DFT results

crystal  space group  system  theory  remark  result
4H-SiC (P63mc) with Al on 2.08% of the Si sites (1.0×10²¹ cm⁻³)  -  periodic array of neutral dopants, site beside 4 C (hexagonal), at the undoped r2SCAN lattice, site symmetry 3m, no spin-orbit coupling  LAK on r²SCAN geometries  the same calculation in HSE06 missed its lab check; another form is close in energy, and other methods may prefer it  optical effective mass of the undoped host at the same hole concentration in the rigid-band approximation 1.07 m₀; unscreened plasma energy of the undoped host in the rigid-band approximation at the same hole concentration 1.14 eV
cobalt monoaluminide (CoAl)  Pm-3m, #221  vacancies created by randomly removing Co atoms, Co-site fraction 24%, overall site fraction 11.8/100  GGA-PBEsol  -  typical Co–Co NN distance 2.75 Å; typical separation of Co from its nearest Al neighbour 2.40 Å; typical Al–Al NN distance 2.74 Å
amorphous SiBCN containing 8 atomic percent hydrogen (modeled as Si₂₈B₂₄N₅₄C₈H₁₀)  -  one Kr atom, lowest-energy interstitial site of one cell, centre 3.1 Å from the nearest pristine host atom, shortest contact with the host Kr···H 3.17 Å  PBE0-D3(BJ) on r²SCAN+rVV10 geometries  not checked against measurements; the glass is a bond-switching model; bonds of the glass change; counted from a lower form of the glass  solution energy (relative to the free gas, negative if bound) -0.29 eV
dissociation of [Cd(H₂O)₇]²⁺ into [Cd(OH)(H₂O)₅]⁺, H₂O and H⁺ in water  -  -  PBE0-D3(BJ)/SMD//B3LYP-D4 with 12 explicit outer waters  the same calculation in ωB97M-V/SMD missed its lab check; the method's mean absolute error on like measurements is 2.2 log units  acid ionization constant (pK_a) at 25 °C 4.4
vacuum-separated HfO₂ (110) slab containing 8 cation planes and constructed from the non-centrosymmetric orthorhombic structure (space group Pca2_1)  -  polar axis [001], H₂O-covered surfaces (4 H₂O/36 Å² each)  PBEsol on r²SCAN+rVV10 geometries  not checked against measurements; some molecules are loosely bound and turn easily; sensitive to the arrangement of H  magnitude of the vacuum-level step across the film 0.01 eV
wurtzite aluminium nitride  P6₃mc, #186  Znᵢ center, charge state +2  r²SCAN + T-matrix  not checked against measurements; the defect's scattering is probably a little low; a weak resonance can come from the cell's size  ν_res for phonon scattering 2.9 THz
gas-phase dissociative ionization e⁻ + GaMe2(OH) → GaMe(OH) + CH3⁺ + 2 e⁻  -  -  CCSD(T)//ωB97X-D3(BJ)  not checked against measurements  thermochemical threshold Eth(0 K) 13.02 eV
monoclinic HfO₂(010) sandwiched between TiN(001) electrodes  -  added C atom (bonded to 1 Ti at 2.03 Å and 3 Hf at 2.06 to 2.44 Å; 2.2 Å into the monoclinic HfO2(010) from the electrode's outer plane) at C on O's site (2.2 Å into the monoclinic HfO2(010) from the electrode's outer plane) in a stack  r²SCAN  one small model of the interface; the stack has a lower, rebuilt form; includes a wider rearrangement of the stack  ground-state net Bader charge on the carbon atom -1.81 e; number of electrons gained by the core-ionized atom in bands within ~1 eV of EF -0.01